The vacancy Frank partial in cubic AlP in F4̄3m (partial with b = 1/3⟨111⟩ bounding a (111) stacking fault, ξ ∥ ⟨110⟩, lowest-energy core of those found, dipole supercell with cores 19 Å apart) was studied in r2SCAN (remark: not checked against measurements), where its shortest Al–P bond in the Al dislocation core equals 2.30 Å, its maximum Al–P bond length at the Al core equals 2.54 Å, its shortest Al-Al bond length at the Al core equals 2.59 Å and its longest Al–Al bond length in the Al dislocation core equals 2.70 Å.